At the HISS level, interstitial H in amorphous Sn-Zn oxide (Sn:Zn = 1:1) (remark: a learned potential made the glass; leaves out levels buried in the valence band) shows a standard deviation over sites of the filled Kohn-Sham level of H (charge -1) of 0.23 eV.